Simulation summary

[r2SCAN] SrRh3Si2 (Imma): number of 4d electrons per rhodium atom in filled states = 8.5, normalized first moment of the occupied Rh 4d projected density of states about E_F = -2.63 eV, number of 3p electrons per silicon atom in filled states = 2.8, normalized first moment of the occupied Si 3p projected density of states about E_F = -3.83 eV
[r2SCAN] BiInO2 (P63/mmc): number of 6s electrons per bismuth atom in filled states = 1.9, normalized first moment of the occupied Bi 6s projected density of states about E_F = -10.82 eV, number of 6p electrons per bismuth atom in filled states = 2.4, normalized first moment of the occupied Bi 6p projected density of states about E_F = -3.48 eV, number of 5s electrons per indium atom in filled states = 0.6, normalized first moment of the occupied In 5s projected density of states about E_F = -6.87 eV
[r2SCAN+rVV10] Na2TlInSe4 (I-4): number of 4p electrons per selenium atom in filled states = 4.7, centre of gravity of the occupied Se 4p states with respect to the top of the valence band = -1.51 eV
[r2SCAN+rVV10] C7H3BrFNO3 (P2_1): number of 2p electrons per carbon atom in filled states = 2.5, centre of gravity of the occupied C 2p states with respect to the top of the valence band = -5.13 eV, number of 1s electrons per hydrogen atom in filled states = 0.7, centre of gravity of the occupied H 1s states with respect to the top of the valence band = -6.01 eV, number of 2p electrons per oxygen atom in filled states = 4.4, centre of gravity of the occupied O 2p states with respect to the top of the valence band = -3.33 eV
[r2SCAN+U] BaCu(PO4)Cl (P212121): number of 5p electrons per barium atom in filled states = 6.0, centre of gravity of the occupied Ba 5p states with respect to the top of the valence band = -10.40 eV, number of 3d electrons per copper atom in filled states = 9.2, centre of gravity of the occupied Cu 3d states with respect to the top of the valence band = -3.37 eV, number of 3p electrons per phosphorus atom in filled states = 1.0, centre of gravity of the occupied P 3p states with respect to the top of the valence band = -5.41 eV
[r2SCAN] Ti12Ga3Ge (Pmmm): number of 3d electrons per titanium atom in filled states = 2.9, normalized first moment of the occupied Ti 3d projected density of states about E_F = -1.35 eV, number of 4s electrons per gallium atom in filled states = 1.2, normalized first moment of the occupied Ga 4s projected density of states about E_F = -7.03 eV, number of 4p electrons per gallium atom in filled states = 2.8, normalized first moment of the occupied Ga 4p projected density of states about E_F = -2.51 eV
[r2SCAN] Y3NiIr2In3 (P-62m): number of 4d electrons per yttrium atom in filled states = 2.1, normalized first moment of the occupied Y 4d projected density of states about E_F = -2.53 eV, number of 3d electrons per nickel atom in filled states = 8.9, normalized first moment of the occupied Ni 3d projected density of states about E_F = -1.66 eV, number of 5d electrons per iridium atom in filled states = 8.2, normalized first moment of the occupied Ir 5d projected density of states about E_F = -2.34 eV
[r2SCAN] Hf3Mn (Immm): number of 5d electrons per hafnium atom in filled states = 3.1, normalized first moment of the occupied Hf 5d projected density of states about E_F = -1.86 eV, number of 3d electrons per manganese atom in filled states = 6.0, normalized first moment of the occupied Mn 3d projected density of states about E_F = -1.29 eV
[r2SCAN+rVV10] DyH2I (R-3m): number of 5d electrons per dysprosium atom in filled states = 2.0, centre of gravity of the occupied Dy 5d states with respect to the top of the valence band = -3.47 eV, number of 1s electrons per hydrogen atom in filled states = 1.2, centre of gravity of the occupied H 1s states with respect to the top of the valence band = -3.86 eV, number of 5p electrons per iodine atom in filled states = 5.2, centre of gravity of the occupied I 5p states with respect to the top of the valence band = -2.83 eV
[r2SCAN+rVV10] bismuth (Bi) (Im-3m): number of 6s electrons per bismuth atom in filled states = 1.9, normalized first moment of the occupied Bi 6s projected density of states about E_F = -10.91 eV, number of 6p electrons per bismuth atom in filled states = 3.0, normalized first moment of the occupied Bi 6p projected density of states about E_F = -2.78 eV
[r2SCAN] V5W4Mo (P4/mmm): number of 3d electrons per vanadium atom in filled states = 3.9, normalized first moment of the occupied V 3d projected density of states about E_F = -1.60 eV, number of 5d electrons per tungsten atom in filled states = 5.0, normalized first moment of the occupied W 5d projected density of states about E_F = -2.18 eV, number of 4d electrons per molybdenum atom in filled states = 5.4, normalized first moment of the occupied Mo 4d projected density of states about E_F = -2.09 eV
[r2SCAN] Ag3AuIn2 (Cmmm): number of 4d electrons per silver atom in filled states = 9.8, normalized first moment of the occupied Ag 4d projected density of states about E_F = -5.15 eV, number of 5d electrons per gold atom in filled states = 9.7, normalized first moment of the occupied Au 5d projected density of states about E_F = -4.81 eV, number of 5s electrons per indium atom in filled states = 1.3, normalized first moment of the occupied In 5s projected density of states about E_F = -5.87 eV
[r2SCAN] Ho4Ni11In20 (C2/m): number of 5d electrons per holmium atom in filled states = 2.3, normalized first moment of the occupied Ho 5d projected density of states about E_F = -2.45 eV, number of 3d electrons per nickel atom in filled states = 8.9, normalized first moment of the occupied Ni 3d projected density of states about E_F = -1.67 eV, number of 5s electrons per indium atom in filled states = 1.1, normalized first moment of the occupied In 5s projected density of states about E_F = -5.97 eV
[r2SCAN] KCe(NH2)4 (C2/c): number of 3p electrons per potassium atom in filled states = 5.9, centre of gravity of the occupied K 3p states with respect to the top of the valence band = -15.28 eV, number of 5d electrons per cerium atom in filled states = 1.2, centre of gravity of the occupied Ce 5d states with respect to the top of the valence band = -4.85 eV, number of 4f electrons per cerium atom in filled states = 1.2, centre of gravity of the occupied Ce 4f states with respect to the top of the valence band = -0.37 eV
[r2SCAN] Bi2CmO4I (P4/mmm): occupation number n_5f per Cm atom = 7.1, occupied Cm 5f band center relative to the VBM = -1.22 eV, number of 2p electrons per oxygen atom in filled states = 4.9, centre of gravity of the occupied O 2p states with respect to the top of the valence band = -3.30 eV, number of 5p electrons per iodine atom in filled states = 5.5, centre of gravity of the occupied I 5p states with respect to the top of the valence band = -2.05 eV
[r2SCAN] TlCd2NpO6 (R3): number of 6s electrons per thallium atom in filled states = 1.8, centre of gravity of the occupied Tl 6s states with respect to the top of the valence band = -2.87 eV, number of 6p electrons per thallium atom in filled states = 0.6, centre of gravity of the occupied Tl 6p states with respect to the top of the valence band = -3.27 eV, number of 4d electrons per cadmium atom in filled states = 9.9, centre of gravity of the occupied Cd 4d states with respect to the top of the valence band = -7.18 eV